First-principles data

compound, system, functional, remark, E_def(surface) [eV], deformation energy of the adsorbate [eV], adsorbate-surface interaction energy relative to the deformed fragments [eV], change in nonlocal dispersion energy on adsorption [eV]
SiMe4 adsorbed on bare amorphous InGaZnO4, "non-dissociative adsorption, θ = 0.86 nm⁻²", r2SCAN+rVV10, "one small patch, and a learned potential made the glass", 0.09, 0.10, -1.04, -0.34